hexagonal NTiZr2 (11-20) (P63/mmc) (4.8 Å thick) was studied in DFT (LDA), where its average DOS within approximately ±0.2 eV of the Fermi level equals 1.315 states/eV per atom. gamma-As2Rh2Sr (101) (19.1 Å thick) was studied in DFT (LDA) (remark: doubtful: it includes the strain energy of another functional's geometry), where its surface energy γ equals 1.1 J/m². Within PBEsol+DMFT, a neutral Sc-on-Zr antisite in hexagonal Bi2FeSc3Zr3 (P-62m) (simulation box of 27 atoms) (remark: doubtful: the cells may differ in a second way, such as a distortion that only some of them made, so their differences needn't come from the stated change) is found to have a long-time d-shell moment in the paramagnet (maximum over sites) of 0.236 Bohr magnetons and a largest instantaneous d-shell magnetic moment of 1.782 Bohr magnetons. Within PBEsol+D3, the (110) surface of BaB6 (Pm-3m) (12.0 Å film) is found to have an electron work function of 4.6 eV. Experimentally, BaB6 (Pm-3m) has a work function of 3.45 eV (Richardson work function, thermionic emission). rhombohedral Mg2SeTe (11-20) (R-3m) (10.0 Å thick) was studied in DFT-PBEsol, where its computed lowest direct band-gap energy E_dir equals 0.415 eV. Within hybrid DFT (HSE06), the (110) surface of W5Mo (C2/m) (6.0 Å film) is found to have a computed band-gap energy of 0.0 eV. Within DFT (r2SCAN), monoclinic CdO2Sn (P21/m) is found to have an a of 6.032 Å, a b of 5.655 Å, a c lattice constant of 7.833 Å, a theoretical density of 6.711 g cm⁻³, an average distance from each atom to its closest neighbor of 2.154 Å and a β (conventional cell) of 102.9 °. Within r2SCAN+D3(BJ), Se on the As site (site 6 of 6) in monoclinic As6Ga8PSb (Pm) (1/12 substitution) (remark: doubtful) is found to have a substitution energy of 0.5 eV.